First-principles data

ordered Ga0.875Al0.125As (P3m1), Cd_{Ga} (site 2 of 7), on 1 of 21 sublattice sites | r²SCAN | lattice constant a 3.999 Å | lattice constant c 26.49 Å | mean distance from the doped site to its 4 nearest neighbours 2.595 Å | change in volume per atom 0.710 %
ordered Hf1.5Ti0.5BiP (P3m1) | r²SCAN | lattice constant a 3.798 Å | lattice constant c 13.22 Å
ordered In0.8Ga0.2P0.4As0.6 (C2) | r²SCAN | lattice constant a 13.23 Å | lattice constant b 5.939 Å | lattice constant c 9.370 Å
Pb7Se2Te5 (P-1) | r²SCAN | lattice constant a 4.546 Å | lattice constant b 7.879 Å | lattice constant c 13.65 Å
ZrBa6S8 (Fm-3m), As_{S} (5-fold site), on 1 of 16 sublattice sites | r²SCAN | lattice constant a 12.62 Å | mean distance from the doped site to its nearest neighbour 2.784 Å | change in volume per atom 0.907 %
SnAlZr10Sb4 (I422), Cd_{Sb}, 12.5% Cd doping | r²SCAN | lattice constant a 11.20 Å | lattice constant c 5.597 Å | mean distance from the doped site to its 10 nearest neighbours 3.080 Å | change in volume per atom 0.019 %
Ti2HfN2 (Immm) | r²SCAN | lattice constant a 3.116 Å | lattice constant b 4.108 Å | lattice constant c 9.611 Å | density 8.159 g/cm³ | mean distance to the nearest neighbour 2.098 Å | shortest distance between two atoms 2.067 Å
VAgF6 (C2/m) | GGA-PBEsol | lattice constant a 9.547 Å | lattice constant b 5.857 Å | lattice constant c 5.544 Å | density 3.562 g/cm³ | mean distance to the nearest neighbour 1.862 Å | β of the conventional cell 124.9 °
Rb2GeAs2 (Ibam), S_{As}, on 1 of 12 sublattice sites | HSE | lattice constant a 7.344 Å | lattice constant b 13.91 Å | lattice constant c 6.678 Å | change in volume per atom 0.128 %
Ag5Al4 (I4/mmm) | r²SCAN | lattice constant a 8.720 Å | lattice constant c 3.883 Å
SnNiFeO4 (Imma) | r²SCAN | lattice constant a 5.978 Å | lattice constant b 6.266 Å | lattice constant c 8.592 Å
Zn2Ca3As4 (C2/m) | r²SCAN | lattice constant a 15.43 Å | lattice constant b 4.169 Å | lattice constant c 6.751 Å | density 4.575 g/cm³ | mean distance to the nearest neighbour 2.682 Å | β of the conventional cell 113.0 °
Zr2ScBa3O9 (P-3m1), Sr_{Ba} (site 2 of 2), on 1 of 6 sublattice sites | r²SCAN | lattice constant a 5.921 Å | lattice constant c 7.249 Å | mean distance from the doped site to its 12 nearest neighbours 2.946 Å | change in volume per atom -0.965 %
Ag2BeI4 (I-42m), Br_{I}, 5% Br doping | HSE | lattice constant a 6.592 Å | lattice constant c 11.62 Å | mean distance from the doped site to its nearest neighbour 2.168 Å | change in volume per atom -0.766 %
RuPd2NiGe2 (P42/nmc) | r²SCAN | lattice constant a 3.695 Å | lattice constant c 12.68 Å | density 9.936 g/cm³ | mean distance to the nearest neighbour 2.421 Å | shortest distance between two atoms 2.414 Å
Ba3AlSb2O9 (P-3m1), S substituting for O (next to 2 Sb), 1 in 18 | r²SCAN | lattice constant a 5.809 Å | lattice constant c 7.181 Å | mean distance from the doped site to its 2 nearest neighbours 2.397 Å | change in volume per atom 4.096 %
GaRu3Ti2 (P4/mmm) | r²SCAN | lattice constant a 3.059 Å | lattice constant c 9.038 Å
CrB-type tungsten monoboride, Al_{B}, on 1 of 14 sublattice sites | r²SCAN | lattice constant a 3.184 Å | lattice constant b 8.521 Å | lattice constant c 3.148 Å | mean distance from the doped site to its 2 nearest neighbours 2.094 Å | change in volume per atom 3.225 %
Ba2SiTe4 (P2_1/m) | r²SCAN | lattice constant a 7.605 Å | lattice constant b 7.677 Å | lattice constant c 9.672 Å
YAgPd6O8 (Pm-3), F substituting for O, 1 in 16 | r²SCAN | lattice constant a 5.801 Å | mean distance from the doped site to its 3 nearest neighbours 2.140 Å | change in volume per atom 1.299 %
Ag2AsOF5 (Imm2), Se_{O}, on 1 of 4 sublattice sites | HSE | lattice constant a 6.338 Å | lattice constant b 8.089 Å | lattice constant c 6.752 Å | mean distance from the doped site to its nearest neighbour 2.326 Å | change in volume per atom 6.543 %
V3Ti3Zr2N4 (Pm), B_{N} (next to 2 Ti and 4 V), on 1 of 8 sublattice sites | r²SCAN | lattice constant a 5.033 Å | lattice constant b 3.071 Å | lattice constant c 9.882 Å | mean distance from the doped site to its 6 nearest neighbours 2.133 Å | change in volume per atom 2.133 %
Ir2InGa (P4/mmm), Pb substituting for Ga, 1 in 8 | r²SCAN | lattice constant a 3.001 Å | lattice constant c 6.942 Å | mean distance from the doped site to its 8 nearest neighbours 2.709 Å | change in volume per atom 2.144 %
Ba2CN2Br2 (C2/m) | r²SCAN | lattice constant a 10.37 Å | lattice constant b 4.678 Å | lattice constant c 7.774 Å | density 4.203 g/cm³ | mean distance to the nearest neighbour 2.265 Å | β of the conventional cell 96.36 °
Zr3C2N (P-3m1) | r²SCAN | lattice constant a 3.304 Å | lattice constant c 8.096 Å | density 6.761 g/cm³ | mean distance to the nearest neighbour 2.316 Å | shortest distance between two atoms 2.295 Å
ordered Mg0.6Hg0.4Se (I-4m2) | r²SCAN | lattice constant a 4.283 Å | lattice constant c 30.04 Å
IrMn2Hf3 (P4/mmm), Co_{Mn}, on 1 of 8 sublattice sites | r²SCAN | lattice constant a 3.176 Å | lattice constant c 9.583 Å | mean distance from the doped site to its 8 nearest neighbours 2.740 Å | change in volume per atom -0.320 %
LuY2La3O9 (P3m1) | r²SCAN | lattice constant a 3.792 Å | lattice constant c 17.86 Å
TiCoScSi2 (C2/m), Mn_{Co}, on 1 of 6 sublattice sites | r²SCAN | lattice constant a 9.537 Å | lattice constant b 3.882 Å | lattice constant c 9.215 Å | mean distance from the doped site to its 4 nearest neighbours 2.273 Å | change in volume per atom 0.464 %
D019 Co3Mo (P6_3/mmc), Sc_{Co}, on 1 of 18 sublattice sites | GGA-PBEsol | lattice constant a 5.094 Å | lattice constant c 4.083 Å | mean distance from the doped site to its 12 nearest neighbours 2.607 Å | change in volume per atom 3.263 %
MgCu2SiSSe3 (Cm) | HSE | lattice constant a 7.930 Å | lattice constant b 7.960 Å | lattice constant c 6.668 Å | density 4.371 g/cm³ | mean distance to the nearest neighbour 2.281 Å | β of the conventional cell 126.0 °
NiTaSi (R-3m) | r²SCAN | lattice constant a 3.864 Å | lattice constant c 20.90 Å | density 9.873 g/cm³ | mean distance to the nearest neighbour 2.370 Å | shortest distance between two atoms 2.323 Å